Computed values

formula, symmetry, functional, hole effective mass mh* harmonically averaged over directions [m_0]
Al3BN4, Cmc21, LDA, 0.671